Simulation summary

Ru-Ir-Ni-Al compound RuIrNi2Al4 (Pmm2) by WC => average DOS within approximately ±0.2 eV of the Fermi level 0.439 states/eV per atom